Calculated properties

NO$_{3}$S$_{4}$TaZr$_{3}$ (#4) by r2SCAN → formation enthalpy -2.4 eV per atom
Al$_{2}$B$_{2}$Si (#62) by r2SCAN → formation enthalpy 0.0 eV per atom